Calculated properties

When a neutral Ta vacancy (site 2 of 2) in PtSnTa2Se8 [P3m1] (36-atom cell, from the pure elements) is calculated with r2SCAN (remark: doubtful: it includes the strain energy of another functional's geometry), the formation enthalpy is 3.06 eV.
We ran r2SCAN+SOC on the Vac_Ta× defect in rhombohedral Ta₃ZrCa₃N₈ [R3̄m, rhombohedral] (30-atom cell, from the pure elements) (remark: doubtful: it includes the strain energy of another functional's geometry) and found that its formation enthalpy is 9.97 eV.